PET-OMat-S (machine-learned potential) predicts that Zr2CSi in Pmn21, no. 31 (remark: doubtful: it relaxed to a cell whose proportions differ from the given one's by over 8%; without LO-TO splitting) has a highest phonon wavenumber at q = 0 (without LO–TO splitting) of 540 cm⁻¹.